Simulation summary

tetragonal KLaTi2O6 in I-42m, ε_biax = -1.5% in the (001) plane
functional: HSE06
calculated energy band gap: 3.60 eV

tetragonal InGa2P3 in I-4m2, ε_biax = +2.25% in the (110) plane
functional: PBEsol
calculated energy band gap: 0.87 eV

trigonal BAlP2 in P3m1
functional: GW (G0W0 from PBE)
calculated energy band gap: 1.08 eV

Zn2STe in P3m1
functional: HSE06+D3(BJ)
calculated energy band gap: 1.23 eV
measured: ZnS0.5Te0.5 (alloy): band gap 2.36 eV

tetragonal RuCoAl2 in P4/mmm, under an applied pressure of 3 GPa
functional: PW91
calculated energy band gap: 0.00 eV

rhombohedral Cd2AsBr in R3m, at the lattice parameters of Cd2AsI
functional: PBE0
calculated energy band gap: 0.20 eV

La in Fm-3m, at 8 GPa
functional: rSCAN
calculated energy band gap: 0.00 eV
measured: La (phase not stated) at ambient pressure: band gap 0 eV (a metal, no gap)

trigonal Ru2PtNi in P3m1, (0001) plane strained biaxially by -1.5%, remaining dimensions unchanged
functional: LDA
calculated energy band gap: 0.00 eV